Crystal	Symmetry	Functional	Result
NiPt2	P2_1/c	r²SCAN	d_NN(Ni–Pt) 2.58 Å
FrRa2Co2F9	R3m	r2SCAN+U	d_NN(Co–F) 1.99 Å; d_NN(Ra–F) 2.80 Å; d_NN(Fr–F) 3.02 Å
Cs3KTh2S6	C2/m	r2SCAN+rVV10	d_NN(Th–S) 2.62 Å; d_NN(K–S) 3.13 Å; d_NN(Cs–S) 3.37 Å
Sc3Ag2Zn7	R-3m	r²SCAN	minimum Zn–Zn interatomic distance 2.56 Å; d_NN(Ag–Zn) 2.66 Å; d_NN(Sc–Zn) 2.98 Å; d_NN(Sc–Ag) 3.02 Å
Co2PdPt2	C2/m	r²SCAN	minimum Co–Co interatomic distance 2.58 Å; d_NN(Co–Pt) 2.61 Å; d_NN(Pd–Pt) 2.68 Å
Ba2GaBi4	I4/mmm	r2SCAN+rVV10	d_NN(Ba–Ga) 3.39 Å; minimum Bi–Bi interatomic distance 3.39 Å
PdSi64	P-43m	r²SCAN	minimum Si–Si interatomic distance 2.33 Å; d_NN(Pd–Si) 2.46 Å
CeHBrCl	P-6m2	r2SCAN+rVV10	d_NN(Ce–H) 2.31 Å; d_NN(Ce–Cl) 2.90 Å; d_NN(Ce–Br) 3.03 Å
Cu2AuF8	P-1	r2SCAN+rVV10	d_NN(Cu–F) 1.87 Å; d_NN(Au–F) 1.95 Å
inverse spinel Ni2FeS4	Imma	r²SCAN	d_NN(Ni–S) 2.15 Å; d_NN(Fe–S) 2.26 Å
CsBi(SO4)2	R-3	r²SCAN	d_NN(S–O) 1.45 Å; d_NN(Bi–O) 2.36 Å; d_NN(Cs–O) 3.16 Å
MnNi6Zn3	P21/m	r²SCAN	d_NN(Ni–Zn) 2.44 Å; minimum Ni–Ni interatomic distance 2.46 Å; d_NN(Mn–Ni) 2.47 Å
KTi2Cl6	C2/m	r2SCAN+U+rVV10	d_NN(Ti–Cl) 2.46 Å; d_NN(K–Cl) 3.06 Å
CuTi2Te4	Fd-3m	r2SCAN+rVV10	d_NN(Cu–Te) 2.51 Å; d_NN(Ti–Te) 2.79 Å
Ag2ZnBr2Cl2	Pmn2_1	r2SCAN+rVV10	d_NN(Zn–Cl) 2.25 Å; d_NN(Zn–Br) 2.41 Å; d_NN(Ag–Cl) 2.54 Å
LaRh2In	P4/mmm	r²SCAN	d_NN(La–Rh) 2.94 Å; d_NN(Rh–In) 2.94 Å
NdErSe3	Cmcm	r2SCAN+rVV10	d_NN(Er–Se) 2.74 Å; d_NN(Nd–Se) 2.91 Å
La2InSn	Imma	r²SCAN	d_NN(In–Sn) 3.06 Å; d_NN(La–Sn) 3.46 Å
AgCdAsO4	Fdd2	r²SCAN	d_NN(As–O) 1.69 Å; d_NN(Cd–O) 2.24 Å; d_NN(Ag–O) 2.33 Å
Rb2KCrBr6	P2_1/c	r2SCAN+U+rVV10	d_NN(Cr–Br) 2.52 Å; d_NN(K–Br) 3.12 Å; d_NN(Rb–Br) 3.39 Å
Ce2RhSi3	P6/mmm	r²SCAN	minimum Si–Si interatomic distance 2.37 Å; d_NN(Rh–Si) 2.38 Å; d_NN(Ce–Rh) 3.17 Å; d_NN(Ce–Si) 3.17 Å
YbAlB4	Cmmm	r²SCAN	minimum B–B interatomic distance 1.73 Å; d_NN(Al–B) 2.26 Å; d_NN(Yb–B) 2.61 Å
Eu3V2O3S4	P6_3	r²SCAN	d_NN(V–O) 1.71 Å; d_NN(V–S) 2.21 Å; d_NN(Eu–O) 2.46 Å
RhSeCl	P3m1	r2SCAN+rVV10	d_NN(Rh–Se) 2.40 Å; d_NN(Rh–Cl) 2.52 Å
Na3Mn2PuO6	C2/m	r2SCAN+U	d_NN(Pu–O) 2.15 Å; d_NN(Mn–O) 2.22 Å; d_NN(Na–O) 2.40 Å
Y3ZnC	Pnma	r²SCAN	d_NN(Y–C) 2.47 Å; d_NN(Y–Zn) 2.92 Å
Fe2Ir	C2/m	r²SCAN	d_NN(Fe–Ir) 2.52 Å; minimum Fe–Fe interatomic distance 2.53 Å
SrRhCu3	Cmcm	r²SCAN	minimum Cu–Cu interatomic distance 2.42 Å; minimum Rh–Rh interatomic distance 2.51 Å; d_NN(Sr–Cu) 3.03 Å
K3TmY2S6	C2/m	r2SCAN+rVV10	d_NN(Tm–S) 2.72 Å; d_NN(Y–S) 2.75 Å; d_NN(K–S) 3.15 Å
LiNp4O12	P-1	r2SCAN+U	d_NN(Np–O) 1.86 Å; d_NN(Li–O) 2.10 Å
Sr2AgAu3Bi4	P-4m2	r2SCAN+rVV10	d_NN(Au–Bi) 2.72 Å; d_NN(Ag–Bi) 2.88 Å; d_NN(Sr–Bi) 3.60 Å
NiAs-type MnTe	-	r2SCAN+rVV10	d_NN(Mn–Te) 2.89 Å